First-principles data

- HfNbN in P4/nmm: DFT (LDA) formation energy per atom -1.55 eV atom⁻¹
- Ta3HfC4 in Pm-3m, cubic: PET-OMAD-S (machine-learned potential) formation energy per atom -0.79 eV atom⁻¹